optB88-vdW//rev-vdW-DF2 gives the reaction Al(CH3CH(CH2)CH3)(CH3CH(CH3)O)* → Al(CH3CH(CH3)O)* + CH3CH(CH2)CH3* on Al-terminated γ-TiAl(110) (remark: this method puts whole depositions too far uphill) an energy change of the surface reaction, each species adsorbed on its own of 0.94 eV.

harmonic transition-state theory on rev-vdW-DF2 predicts that dissociation of adsorbed Si2H6 into 2 adsorbed SiH3 on Mo(110) at an O precoverage of 10.7 nm⁻² (1.12 nm² cell) (remark: this method missed its lab check on clean surfaces' barriers; the layer has a lower arrangement that the search missed; the layer rearranges into a higher form than its reference, and a lower one may exist) has a base-10 logarithm of the reaction probability per incident gas molecule at 300 °C, if not blocked by the layer of -0.8.

HSE06 on r2SCAN+rVV10 geometries gives zb-GaN:Sc with Sc on 33.3% of cation sites (stress-free, one quasi-random Ga32Sc16N48 cell) (remark: not checked against measurements) a valence band edge relative to the wurtzite VBM, with levels aligned at the anions of -0.18 eV and a conduction-band offset relative to the wurtzite phase, aligned at the anions of -0.12 eV.

DFT (PBEsol) gives the band of the symmetric C-H stretch of CH3 bonded to O (8 modes per cell) on α-cristobalite SiO2(101) with 4.9 OCH3 per nm² (1.6 nm² cell) an average bond length for the stretching mode of 1.105 angstrom.

DD-r2SCAN predicts that Pd on Si's site in β-Si3N4 [P63/m] (in its lowest form at each charge) (remark: the spin is unsure; not checked against measurements) has a defect relaxation volume for q = 0 of 7.6 Å3.

ωB97X-D3(BJ) gives gaseous AsF⁺ (doublet, cation of: arsenic monofluoride) an As-F internuclear distance of 1.660 angstrom.

DD-r2SCAN predicts that the complex formed by Si-site B and an O vacancy (BSi–VO) in HfSiO4 [#141] (in its lowest form at each charge) (remark: not checked against measurements) has a trace of the relaxation volume tensor for q = +1, EF at the VBM of -4.8 Å3, a defect relaxation volume in charge state +1 at EF = E_CBM of -0.9 Å3, a rate of change of the formation energy with equibiaxial tensile strain in (001), charge +1, Fermi level at the top of the valence band of 38 meV/%, a strain derivative of the defect formation energy for uniaxial stress along [100] (tensile strain positive), charge state +1, EF at the VBM, minimum over defect orientations of -38 meV/% and a formation energy change per unit tensile strain under [100] uniaxial stress, highest value over orientations, q = +1, EF at the valence band maximum of 75 meV/%.

r2SCAN meta-GGA gives an H atom (neighbours Ga at 1.64 Å (which has 3 O), Zn at 1.75 Å (3 O); nearest O at 2.87 and 2.92 Å) at an O vacancy holding one H (charge 0; as H on metal; the missing O was bonded to 1 In, 1 Ga and 1 Zn; nearest metals Zn at 1.7 Å, Ga at 1.9 Å, In at 2.8 Å, Ga at 3.2 Å and Zn at 3.7 Å) in amorphous InGaZnO4 of low density (4.75 g/cm³) (remark: a learned potential made the glass; it may ionize in a larger cell; this form is never the stable one in HSE06) an atomic s spin population ρs in the PAW sphere of 0.006 electrons.